The (C_O–Ti_In) defect complex in cubic In2O3 (charge +2, spin 1/2, on the In site with 6 O at a mean 2.19 Å, about C1 symmetry, nucleus: In with 5 O at 2.12 to 2.16 Å, 3.46 Å from the atom with the most spin) was studied in DD-PBE0 on HSE06 geometries, where its CQ(¹¹⁵In) equals 241 MHz and its local spin population from Voronoi analysis equals 0.005 electrons.